Simulation summary

We ran r2SCAN on AuAl$_8$ [Cmmm] and found that its magnetic moment is 0.00 μB per atom.
When NbNi$_5$Ga$_4$ [P-3m1] is calculated with r2SCAN, the magnetic moment is 0.00 μB per atom.
When Zr$_3$TeSe [I4mm] is calculated with r2SCAN, the magnetic moment is 0.00 μB per atom.
We ran r2SCAN on KNb4O6 [P4/mmm] and found that its magnetic moment is 0.00 μB per atom.
When AlTi$_3$N$_2$ MAX phase is calculated with r2SCAN, the magnetic moment is 0.00 μB per atom.
We ran r2SCAN on Na2AuH6 [Fm-3m] and found that its magnetic moment is 0.00 μB per atom.
We ran r2SCAN on Ir6GeP2 [Immm] and found that its magnetic moment is 0.00 μB per atom.
We ran r2SCAN on HfMnB$_4$ [Cmmm] and found that its magnetic moment is 0.00 μB per atom.
We ran r2SCAN on lanthanum zirconium oxide [Fd-3m] and found that its magnetic moment is 0.00 μB per atom.
We ran r²SCAN+U on KLi$_2$FeF$_6$ [R3] (remark: the magnetic order is undecided) and found that its magnetic moment is 0.50 μB per atom.
When NaPbAs [P6$_3$mc] is calculated with r2SCAN, the magnetic moment is 0.00 μB per atom.
When titanium(IV) selenide [R-3m] is calculated with r2SCAN, the magnetic moment is 0.00 μB per atom.
We ran PBEsol on BaPdAl$_3$ [I4mm] and found that its magnetic moment is 0.00 μB per atom.
We ran vdW-DF3-opt2 on Bi$_2$HgI$_2$ [R-3m] and found that its magnetic moment is 0.00 μB per atom.
We ran r2SCAN on CsY$_3$Zn$_4$Se$_2$ [R-3m] and found that its magnetic moment is 0.00 μB per atom.
We ran PBEsol on PdTl$_2$ [I4/mcm] and found that its magnetic moment is 0.00 μB per atom.
When Pd$_4$Cu$_3$Zn [Im-3m] is calculated with PBEsol, the magnetic moment is 0.00 μB per atom.
When CaBe$_2$Ge$_2$ [P4/nmm] is calculated with r2SCAN, the magnetic moment is 0.00 μB per atom.
We ran r2SCAN on MnNiCuGe$_2$ [Pmma] and found that its magnetic moment is 0.73 μB per atom.
We ran PBE on CaSiBr [P-3m1] and found that its magnetic moment is 0.00 μB per atom.
We ran r²SCAN+rVV10 on HgPb5Bi2 [Pmm2] and found that its magnetic moment is 0.00 μB per atom.
When Li$_3$CuBr$_3$Cl [P3m1] is calculated with r2SCAN, the magnetic moment is 0.00 μB per atom.
When Cs$_2$LiAlP$_2$ [Ibam] is calculated with r²SCAN+rVV10, the magnetic moment is 0.00 μB per atom.
When CsYSCl2 [P4/mmm] is calculated with r²SCAN+rVV10, the magnetic moment is 0.00 μB per atom.